A complex of an Y-on-Al substitution and an O self-interstitial (Y_Al–O_i) in α-Al2O3 (R-3c, rhombohedral) (charge 0, atom: Y with 7 O at 2.08 to 2.36 Å, part of the defect) was studied in PBEsol ΔSCF on r2SCAN geometries (remark: such values missed their lab check, which had only other elements), where its Y 3d core-level shift with respect to Y_Al in the 0 charge state equals -0.15 eV.
Within PBEsol, a cluster of 3 Mg atoms on the clean rutile TiO2(110) surface (minimum-energy configuration found, non-reacted with the surface) (remark: the same calculation in r2SCAN+rVV10 missed its lab check; depends on the slab's thickness) is found to have an energy gain per atom on clustering of isolated adatoms (positive if clustering is favorable) of -0.13 eV, an adatom detachment energy (one atom, final state an isolated adatom) of -0.43 eV, an E/atom above the bulk metal of -0.49 eV and a cluster binding energy per atom with respect to atoms in vacuum (> 0 if bound) of 2.20 eV.
Within r2SCAN, an O atom (bonded to 2 Ga and 1 Zn; 2.82 Å from the defect) at interstitial H (charge +1; as a hydroxyl; nearest metals Ga at 2.3 Å, Zn at 2.4 Å, Zn at 2.4 Å, Ga at 2.7 Å and Zn at 2.7 Å) in a-InGaZnO (In:Ga:Zn = 1:3:2) (remark: such values missed their lab check; a learned potential made the glass) is found to have a nuclear quadrupole coupling constant C_Q of ¹⁷O of 4.22 MHz and an EFG asymmetry parameter η of 0.28.
Within rev-vdW-DF2, CH2CH2OH adsorbed on Ru(0001) precovered with 1.9 (MeCp) per nm² (1.59 nm² cell) (remark: this method missed its lab check on clean surfaces; the clean surface's cell may differ in width) is found to have a change in adsorbate binding energy from the clean surface (positive = weakened, negative = strengthened) of 0.27 eV.
Within HSE06 on r2SCAN geometries, a Ga atom (bonded to 5 O; 3.52 Å from the defect) at interstitial H (charge -1; as H on metal; nearest metals Ga at 1.7 Å, In at 1.9 Å, Ga at 3.1 Å, Ga at 3.2 Å and In at 3.2 Å) in amorphous In-Ga oxide (In:Ga = 1:2) (remark: such values missed their lab check; a learned potential made the glass; usually not the lowest form at this charge; includes a lasting rearrangement of the glass) is found to have a ⁷¹Ga NMR quadrupolar coupling parameter C_Q of -16.4 MHz.
Within LAK on r2SCAN+rVV10 geometries, Cl-doped 2H-WSe2 (P63/mmc) with 1% of Se sites substituted (3.2×10²⁰ cm⁻³) (non-SOC calculation, bulk layered phase, ordered array of charge-neutral dopants, undoped lattice constants from r2SCAN+rVV10) (remark: not checked against measurements) is found to have a number of free electrons per dopant atom of 1.
Within HSE06, the oxygen-vacancy–nitrogen complex near the interface of o-HfO2(100) grown on a-SiO2 (0.7 Å beyond interface 1, inside orthorhombic HfO2) (remark: one site in one model; a metastable level; the defect moves or rebonds away from this site; includes a wider rearrangement of the stack; a nearby site is lower; a lower state of another sort isn't counted; this method missed its lab check) is found to have a (+4/+3) charge transition level above the VBM of orthorhombic HfO2 of 1.43 eV.
Within r2SCAN on HSE06 geometries, a complex of a Si-on-Y substitution and an Y vacancy defect (Si_Y–v_Y) in cubic Y2O3 (charge -1, spin 1/2, on the Y site with 6 O at a mean 2.28 Å and the Y site with 6 O at a mean 2.28 Å, about C1 symmetry, nucleus: Y with 6 O at 2.24 to 2.33 Å, 4.96 Å from the atom with the most spin) (remark: this charge is never the stable one; the isotropic part lacks core polarization) is found to have an A_iso(⁸⁹Y) of -1.38 MHz and an anisotropic ⁸⁹Y hyperfine parameter b (A∥ = a + 2b) of -0.58 MHz.